Computed values

1. β-Si3N4(0001) with 6.0 NH2 and 6.0 NH per nm², band of the N-Si stretch of SiH3 bonded to N (mixed with the Si-N stretch of NH bonded to two Si; one mode per cell) at the reacting site after the step N-H* + SiH3(NiPr2) → N-SiH3* + HNiPr2, 1.5 nm² cell: r²SCAN+rVV10 (remark: such values missed their lab check in r2SCAN+rVV10; the product may have lower forms) band position (harmonic approximation) 967 1/cm
2. OH-covered monoclinic HfO2(-111) (2.3 terminal OH nm⁻², 2.3 bridging OH nm⁻²), gain peak (mostly the antisymmetric C-H stretch of CH3 bonded to C) in the infrared difference spectrum (after less before, reacting groups only, field normal to the surface, 20 cm-1 line width) of the step OH* + EtSH → SEt* + H2O, cell area 1.3 nm²: r²SCAN+rVV10 (remark: such values missed their lab check in r2SCAN+rVV10; the product may have lower forms) band position (harmonic approximation) 3081 1/cm
3. α-quartz SiO2 (P3221), Zr on Si's site next to interstitial H, charge -1, C1 symmetry, local vibrational mode: the 3rd highest of 4, in a phonon gap: HSE06 at r²SCAN's lattice (remark: its lab check passed, but had no case like this) vibrational wavenumber in the harmonic approximation using a cell with 72 sites and a single k point 982 1/cm
4. Si(110) with a chemisorbed hydrogen overlayer, band of the bend of GeH bonded to Ge and two Si (4 modes per cell) at the reacting site before the step H* + H* → H2(g) (at two bonded surface atoms (Ge-H and Ge-H)), cell area 1.3 nm²: rev-vdW-DF2 intensity-weighted centroid of the harmonic frequencies 558 1/cm